When Au3Cu5O4 in C2 is calculated with PBEsol+D3(BJ), the theoretical direct band gap is 0.257 eV.
We ran PBE on HfZrSi2O8 in I-4m2 (biaxially strained by +0.5% in the (110) plane) and found that its direction-averaged hole mass m_h (harmonic mean) is 2.401 mₑ, its E_strained − E_unstrained is 0.475 meV/atom and its mean biaxial stress (tension positive) is 1.581 GPa.
We ran PBEsol on Ca2HfSnO6 in I4mm (at 6 GPa) and found that its V/N is 12.9 Å³ per atom.
We ran WC on La2FeAlO6 in P4/mmm (remark: doubtful: it includes the strain energy of another functional's geometry) and found that its formation energy is -2.92 eV per atom.